Calculated properties

Q: What does MACE-MPA-0 (machine-learned potential) give for TiFeH2 (Pmma)?
A: The energy relative to the Cmmm structure is 24.29 meV/atom.

Task: estimate the MEAM (force field) result for MnFe3 (P-6m2).
Answer: energy relative to the Cmmm structure 19.95 meV/atom

Q: What does PBE give for TiSi (Cmmm) (initial space group Amm2) (remark: doubtful: it includes the strain energy of another functional's geometry)?
A: The energy relative to the Cmmm structure is -0.55 meV/atom.

Task: estimate the PET-OMat-S (machine-learned potential) result for VNbS4 (I-4m2).
Answer: energy relative to the Cmmm structure 101.2 meV/atom

Q: What does r2SCAN give for CoCu (R-3m) (remark: doubtful: it includes the strain energy of another functional's geometry)?
A: The energy relative to the Cmmm structure is -40.31 meV/atom.

Task: estimate the PET-OMat-S (machine-learned potential) result for TaW (R-3m).
Answer: energy relative to the Cmmm structure 435.6 meV/atom

Task: estimate the AM05 result for AuAl (R-3m) (remark: doubtful: it includes the strain energy of another functional's geometry).
Answer: energy relative to the Cmmm structure -6.42 meV/atom

Task: estimate the WC result for AgZr2 (Fd-3m) (remark: doubtful: it includes the strain energy of another functional's geometry).
Answer: energy relative to the Cmmm structure -2.46 meV/atom

Q: What does EAM (force field) give for CsCl-type CoFe?
A: The energy relative to the Cmmm structure is 7.65 meV/atom.

Task: estimate the TPSS result for SbNbO4 (Pnna) (remark: doubtful: it includes the strain energy of another functional's geometry).
Answer: energy relative to the Cmmm structure -200.7 meV/atom

Task: estimate the PBE result for Nb2O5 (I4/mmm).
Answer: energy relative to the Cmmm structure 81.33 meV/atom